Crystal  Theory  Remark  Step-foot site energy referenced to the terrace [eV]
single Ta atom adsorbed at the B step edge (triangular microfacet) of Hf(0001)  PBEsol  the adatom is metastable, as it's lower once it enters or rearranges the surface  -1.571